At the r²SCAN+rVV10 level, chalcopyrite ZnGeSb₂ shows a density ρ of 5.65 g/cc, an E_compound − E_competing phases of 15 meV/atom and a cohesive energy of 2.86 eV/atom.